Simulation summary

formula, system, method, "q_Bader(Si, reacting atom) at the TS [e]", "q_Bader(F, reacting atom) at the TS [e]", "q_Bader(Zn, reacting atom) at the TS [e]", "q_Bader(C, reacting atom) at the TS [e]"
α-cristobalite SiO2(101) with 4.9 F per nm², "ligand transfer F* + Zn(CH3)2 → CH3* + ZnF(CH3), which hands CH3 to a top Si atom (originally bonded to 3 O and 1 F), 1.63 nm² cell", r2SCAN+rVV10, 3.31, -0.87, 1.01, -0.67